Computed values

ZrO$_2$:Sc (6.25 cat%) in the monoclinic P21/c phase with compensating V_O on 1.56% of sites, coherent with the (001) plane of the polar phase at -3% biaxial strain, in its own most stable orientation, one SQS supercell (Zr$_{30}$Sc$_2$O$_{63}$) / PBEsol (remark: not checked against measurements) / energy relative to the polar Pca21 film: -38.5 meV per formula unit
bare Co(0001), ordered monolayer of the carboxylic acid C5H10O2 (R-COOH → RCOO* + ½ H2, R = butyl) / optB88-vdW on rev-vdW-DF2 geometries (remark: not checked against measurements; a small difference, which magnifies errors) / reaction energy per added molecule (on going from 3.81 to 4.76 per nm², negative if favourable): -1.7 eV / reaction energy per added molecule (on going from 4.76 to 5.44 per nm², negative if favourable): -1.0 eV